{"compound": "amorphous InGaZnO4 of low density (5.53 g/cm³)", "system": "Ga atom (neighbours O at 1.83, 1.85, 1.89 and 1.90 Å; nearest metal Ga at 2.66 Å; 2.74 Å from the defect) at an O vacancy (charge +2; the missing O was bonded to 1 In, 2 Ga and 1 Zn; nearest metals In at 2.4 Å, Ga at 2.5 Å, Zn at 2.5 Å, Ga at 2.7 Å and Ga at 3.3 Å)", "method": "LAK on r2SCAN geometries", "remark": "such values missed their lab check; a learned potential made the glass", "⁷¹Ga QCC (C_Q) [MHz]": -22.6, "electric field gradient asymmetry parameter": 0.50}
{"compound": "amorphous SiO2 with 4.1 OH per nm²", "system": "reaction [C11H19O2]* + RuO4 → [C11H19O2]O2RuO2* at a full inhibitor layer of 2,2,6,6-tetramethyl-3,5-heptanedione (enol) (bound by Hthd + OH* → C11H19O2* + H2O; 1.4 per nm²), 1.45 nm² cell", "method": "rev-vdW-DF2//r2SCAN+rVV10", "remark": "not checked against measurements; one patch of a glass that a learned potential made; the reference layer relaxed to a lower form; the slab has a lower form", "apparent barrier (transition state vs. separated reactants) [eV]": 0.22, "ΔE‡ (from the adsorbed state) [eV]": 0.56, "reaction energy to the adsorbed products, relative to the separated reactants [eV]": -0.87}
{"compound": "Rh(CO)₃* on CO-precovered Rh(111), 4.0 CO nm⁻²", "system": "1.01 nm² cell", "method": "rev-vdW-DF2", "d_min(Rh_ads-Rh_surf) [Å]": 2.56, "nearest surface Rh distance from adsorbate C [Å]": 1.95, "longest Rh-C bond length in the adsorbate [Å]": 2.02, "longest C-O bond length in the adsorbate [Å]": 1.23, "rhodium–oxygen bond length in the adsorbate [Å]": 2.21}
{"compound": "HfO2", "space_group": "Pca21", "system": "Al on Hf's site, charge 0, spin 1/2, about C1 symmetry, nucleus: Hf with 7 O at 2.01 to 2.44 Å, 2.44 Å from the atom with the most spin", "method": "HSE06", "remark": "a lower, rearranged state exists; the electron may be partly the host's own", "spin density integrated over the atom's Voronoi cell [electrons]": -0.007, "d-projected spin magnetization within the atom's PAW sphere [electrons]": -0.007}
{"compound": "RuH₂(PF₃)* dissociation to RuH(PF₃)* + H* at the (0001) surface of ruthenium", "method": "RPBE//rev-vdW-DF2", "remark": "the barrier may be too low, as DFT didn't follow the whole path", "activation energy from the adsorbed reactant [eV]": 0.06}
{"compound": "otherwise Br-covered Si(001)-2×1", "system": "reaction SiH2Cl2(g) → SiH2Cl* + Cl* (dissociative adsorption) at the two atoms of one dimer (bare Si and bare Si), 2.36 nm² cell", "method": "transition-state theory on HSE06-D3(BJ)//r2SCAN+rVV10 with a CCSD(T) cluster correction", "remark": "r2SCAN+rVV10 missed its lab check on barriers", "lg(r/s⁻¹) per free surface site, gas → TS, 1 Torr, 400 °C": 3.8, "lg(r/s⁻¹) per free surface site, gas → TS, 1 Torr, 600 °C": 3.3, "lg(r/s⁻¹) per free surface site, gas → TS, 1 Torr, 800 °C": 3.0, "lg(r/s⁻¹) per free surface site, gas → TS, 1 Torr, 1000 °C": 2.8, "log10 k_ads→TS (k in s⁻¹) at 400 °C": 10.5, "log10 k_ads→TS (k in s⁻¹) at 600 °C": 11.0}
{"compound": "alpha-aluminum(III) oxide", "system": "complex of substitutional C on the Al site and an O interstitial (C_Al–Oᵢ), charge +2, spin 1/2, about C1 symmetry, nucleus: O with 3 Al at 1.86 to 1.93 Å and 1 O at 2.08 Å, with the most spin", "method": "HSE06", "Fermi contact hyperfine coupling a_iso of ¹⁷O [MHz]": -66.0, "anisotropic ¹⁷O hyperfine coupling constant b (A∥ = a + 2b) [MHz]": -123, "¹⁷O nuclear quadrupole coupling e²Qq/h [MHz]": -12.0, "asymmetry parameter η": 0.24, "spin density integrated over the atom's Voronoi cell [electrons]": 0.756, "l = 0 projected spin population in the atom's PAW sphere [electrons]": 0.013}
{"compound": "NH₂/NH-terminated amorphous Si₃N₄ (4.3 NH₂/nm², 4.3 NH/nm²)", "system": "reaction N-H* + Hf(NO3)4 → N-Hf(NO3)3* + HNO3 at a full inhibitor layer of acetylacetone (enol) (bound by Hacac + NH2* → C5H7O2* + NH3; 3.4 per nm²), less one molecule per cell,, 1.16 nm² cell, gas at 10 Pa", "method": "transition-state theory on optB88-vdW//r2SCAN+rVV10", "remark": "not checked against measurements; from a constrained structure, not a true saddle; its edge-sharing tetrahedra may be unusually reactive; one patch of a glass that a learned potential made; the slab has a lower form; the true top may be higher; with estimated vibrations", "log10(r_net / s⁻¹) per site at 150 °C, competing reactions neglected": -19.2, "log10(r_net / s⁻¹) per site at 250 °C, competing reactions neglected": -13.2, "log10(r_net / s⁻¹) per site at 350 °C, competing reactions neglected": -11.3}
{"compound": "the gas-phase reaction SiCl(CH3)3 + Si(NH2)3 → Si(CH3)3 + SiCl(NH2)3", "system": "second reactant: a molecular model of a K centre, which is a threefold Si with an unpaired electron; surface modeled: silicon nitride", "method": "PW6B95-D3(BJ)//ωB97X-D3(BJ)", "remark": "not checked against measurements", "enthalpy of reaction at 298 K [kJ/mol]": -4.9}
{"compound": "Mo(110) with adsorbed C₆H₆", "method": "r2SCAN+rVV10//rev-vdW-DF2", "remark": "the same calculation in rev-vdW-DF2 missed its lab check on binding energies", "Gibbs free energy change on adsorption (harmonic) at 200 °C and 10 Pa [eV]": -1.62, "Gibbs free energy change on adsorption (harmonic) at 300 °C and 10 Pa [eV]": -1.37, "Gibbs free energy change on adsorption (harmonic) at 400 °C and 10 Pa [eV]": -1.12}
{"compound": "β-gallium sesquioxide", "space_group": "C2/m, No. 12", "system": "substitutional Cr on the Ga site (Cr_Ga), on the Ga site with 6 O neighbours at a mean 2.00 Å, net spin 1 μB at charge +2 and 2 μB at charge +1, in a metastable form at charge +2", "method": "r²SCAN", "remark": "may be a broken-symmetry spin state; one charge would lose its carrier to a band; this method missed its lab check", "charge-state transition level (2+/+) referenced to the VBM [eV]": -0.25, "charge-state transition level (2+/+) under the CBM [eV]": 3.27}